DFT results

rev-vdW-DF2 gives SiH3 adsorbed on Ru(10-15) precovered with 2.4 Me-amd per nm² (1.69 nm² cell, Me-amd: N,N'-dimethylacetamidinate) (remark: an adsorbed state may be short-lived) a d(Si_ads–Ru_surf), shortest of 2.41 Å, a d(H_ads–Ru_surf), shortest of 1.68 Å and a longest Si-H bond length in the adsorbate of 1.87 Å.